Calculated properties

We ran r2SCAN on Fe5Al2 (space group R-3m) and found that its average volume per atom is 12.2 A^3/atom.
When hexagonal CaLa2Rh (space group P63/mmc, No. 194) is calculated with r2SCAN, the average volume per atom is 36.6 A^3/atom.
We ran r2SCAN+rVV10 on monoclinic Br3I2Rb6 (space group C2/m, No. 12) and found that its average volume per atom is 47.7 A^3/atom.
When orthorhombic Ba3Hg10In (space group Immm, No. 71) is calculated with r2SCAN, the average volume per atom is 28.7 A^3/atom.
When Na4Ag2AsP (space group Amm2) is calculated with r2SCAN, the average volume per atom is 22.1 A^3/atom.
When monoclinic LaNa2PrS4 (space group P2/m, No. 10) is calculated with r2SCAN+rVV10, the average volume per atom is 24.8 A^3/atom.
We ran r2SCAN+rVV10 on KCaNpBr6 (space group P-31c) and found that its average volume per atom is 36.5 A^3/atom.
When tetragonal CoGaSc2 (space group P4/mmm, No. 123) is calculated with r2SCAN, the average volume per atom is 17.3 A^3/atom.
When trigonal BiBr6KV (space group P-31c, No. 163) is calculated with r2SCAN+U+rVV10, the average volume per atom is 33.7 A^3/atom.
We ran r2SCAN on rhombohedral PtRh3Sr2 (space group R-3m, No. 166) and found that its average volume per atom is 19.1 A^3/atom.
We ran r2SCAN+rVV10 on C12H11Br2NO4 (space group P-1) and found that its average volume per atom is 10.9 A^3/atom.
When kröhnkite-type Na2Fe(SO4)2·2H2O is calculated with r2SCAN+U, the average volume per atom is 10.2 A^3/atom.